Simulation summary

## CdZnO2 (P-4m2), +1.5% uniaxial strain along [100]
DFT (LDA) results
ΔE vs. the undeformed cell: 0.696 meV atom⁻¹
uniaxial stress (tension positive): 1.170 GPa

## Ag2CuSn (P21/m), +3% biaxial strain in the (001) plane
DFT (r2SCAN) results
remark: doubtful
ΔE vs. the undeformed cell: 6.439 meV atom⁻¹

## Mo2SSe3, two-dimensional crystal, ε_xx = +4%, other strain components zero, x ∥ shortest lattice vector
SevenNet-0 (machine-learned potential) results
ΔE vs. the undeformed cell: 13.44 meV atom⁻¹
uniaxial membrane stress (negative in compression): 3.357 N/m

## In2GaAlO6 (P-6m2), -0.75% biaxial strain in the (0001) plane
DFT-PBEsol results
ΔE vs. the undeformed cell: 1.506 meV atom⁻¹
direction-averaged in-plane stress σ_ip (positive for tension): -2.524 GPa

## ZrPtS4 (P2/m), (100) in-plane biaxial strain of -3%, no out-of-plane cell relaxation
DFT (LDA) results
ΔE vs. the undeformed cell: 20.22 meV atom⁻¹
direction-averaged in-plane stress σ_ip (positive for tension): -6.130 GPa

## MoCoZn2 (P4/mmm), +4.5% shear strain between [001] and [110]
MACE-MPA-0 (machine-learned potential) results
ΔE vs. the undeformed cell: 7.935 meV atom⁻¹
shear component of the stress tensor: 4.150 GPa

## TiTaSiGe (Pmmm), biaxial ε_∥ = -1%, (001) plane
MACE-MPA-0 (machine-learned potential) results
ΔE vs. the undeformed cell: 1.638 meV atom⁻¹
direction-averaged in-plane stress σ_ip (positive for tension): -1.685 GPa

## LaNd3Zr4O14 (R-3m), biaxial ε_∥ = -1.5%, (11-20) plane
CHGNet 0.3.0 (machine-learned potential) results
ΔE vs. the undeformed cell: 5.509 meV atom⁻¹
direction-averaged in-plane stress σ_ip (positive for tension): -4.113 GPa

## zinc-blende AlP, biaxial ε_∥ = +1.5%, (001) plane
DFT (r2SCAN) results
ΔE vs. the undeformed cell: 3.710 meV atom⁻¹
direction-averaged in-plane stress σ_ip (positive for tension): 1.983 GPa

## Mg2Zn2SeTe3 (Pmm2), applied [001]–[010] shear of +3.6%
PET-MAD-S 1.6 (machine-learned potential) results
ΔE vs. the undeformed cell: 3.044 meV atom⁻¹
shear component of the stress tensor: 0.896 GPa

## stannite-type Cu2ZnSnSe4, biaxial ε_∥ = -1.6%, (001) plane
DFT-PBEsol results
ΔE vs. the undeformed cell: 2.770 meV atom⁻¹
direction-averaged in-plane stress σ_ip (positive for tension): -1.188 GPa

## Ti2NbW3Al10 (P4mm), +1.5% biaxial strain in the (110) plane
PET-OMAD-S (machine-learned potential) results
ΔE vs. the undeformed cell: 6.742 meV atom⁻¹
direction-averaged in-plane stress σ_ip (positive for tension): 4.628 GPa

## Mg2HgSeTe2 (I-4m2), biaxial ε_∥ = +2.4%, (001) plane
PET-MAD-S 1.6 (machine-learned potential) results
ΔE vs. the undeformed cell: 3.950 meV atom⁻¹
direction-averaged in-plane stress σ_ip (positive for tension): 0.858 GPa

## SnTe2 (Fd-3m), biaxial ε_∥ = -3%, (001) plane
PET-MAD-S 1.6 (machine-learned potential) results
ΔE vs. the undeformed cell: 8.445 meV atom⁻¹
direction-averaged in-plane stress σ_ip (positive for tension): -1.382 GPa

## NaLiSe (F-43m), -2.25% biaxial strain in the (001) plane
PET-OMAD-S+D3(BJ) (machine-learned potential) results
ΔE vs. the undeformed cell: 4.243 meV atom⁻¹
direction-averaged in-plane stress σ_ip (positive for tension): -1.475 GPa

## LiNbO3-type LiTaO3, uniaxial [11-20] strain of +1.5%
DFT-PBE results
ΔE vs. the undeformed cell: 1.422 meV atom⁻¹
uniaxial stress (tension positive): 2.831 GPa